Simulation summary

DFT (LDA) predicts that a film, in (0001) orientation, of Mn3Co (about 8 Å thick, with Ni for the outermost Co) has a mean density of states in a window of roughly ±0.2 eV centred on EF of 1.153 states/eV per atom.
r2SCAN+D3(BJ) gives a 2D sheet of W2S3Se (Pc) (2 layers) (remark: doubtful) an ionization energy of 4.91 eV.
PET-OMAD-S (machine-learned potential) predicts that PtPd3Bi8 (R-3) has a formation energy from the elements of -0.23 eV/atom.
HISS predicts that a (10-10) slab of LaPd2Ga (R-3m) (7.6 Å film) has a work function Φ of 3.18 eV.
DFT-PBEsol gives SrAl2Ge2 (Fmmm) a mean density of states in a window of roughly ±0.4 eV centred on EF of 0.248 states/eV per atom.
hybrid DFT (HSE06) predicts that a (10-10) slab of RhCo (P-3m1) (6.8 Å film) (remark: doubtful: the cells may be in different spin or electronic states, so their differences needn't come from the stated change) has a net magnetic moment μ of 1.52 Bohr magnetons per atom.
hybrid DFT (HSE06) gives a 2D sheet of tungsten(IV) telluride (P-6m2) (3 layers) an electron effective mass of 0.27 m_0.
DFT-PBEsol gives a (001) slab of VCoSi (Pnma) (13.5 Å film) a mean density of states in a window of roughly ±0.2 eV centred on EF of 1.005 states/eV per atom.
WC gives an antimony atom occupying a phosphorus lattice site (Sb(P)) (next to 3 Mo and 3 W) in TaW2MoP4 (P3m1) (1 in 16) a mean density of states in a window of roughly ±0.4 eV centred on EF of 0.427 states/eV per atom.
DFT-PBEsol gives a 2D sheet of AsS2 an ionization energy of 5.52 eV.
r2SCAN+SOC gives Y4BSe3 (Cmmm) a cell volume per atom of 23.1 Å³ per atom.
PET-OMat-S (machine-learned potential) predicts that the (11-20) surface of YCu2As2 (P-3m1) (8.1 Å film) has a surface energy of 0.83 J/m^2.
DFT (LDA) predicts that the (110) surface of NbRu2Al (P4/mmm) (8.7 Å film) has a calculated bandgap energy of 0.00 eV.
vdW-DF2 predicts that RhPt4 (I4/m) has a mean density of states in a window of roughly ±0.4 eV centred on EF of 1.836 states/eV per atom.
rev-vdW-DF2 gives an antimony atom occupying a rhodium lattice site (Sb(Rh)) in L12 TiRh3 (1 in 24) a mean density of states in a window of roughly ±0.4 eV centred on EF of 0.774 states/eV per atom.
DFT (r2SCAN) predicts that the (001) surface of La2GaTe (Cmcm) (17.4 Å film) has a surface energy of 0.86 J/m^2.